{"compound": "a-HfO2 with a surface OH coverage of 6.7 per nm²", "system": "(cyclopentadienyl)tris(dimethylamido)hafnium adsorbed on a full inhibitor layer of butyltrihydroxysilane (bound by Si(nBu)(OH)3 + OH* → SiC4H11O3* + H2O; 4.2 per nm²), 1.19 nm² periodic slab model", "method": "r2SCAN+rVV10", "remark": "not checked against measurements; one patch of a glass that a learned potential made; the reference layer relaxed to a lower form", "molecular E_ads, negative for exothermic adsorption [eV]": -0.79}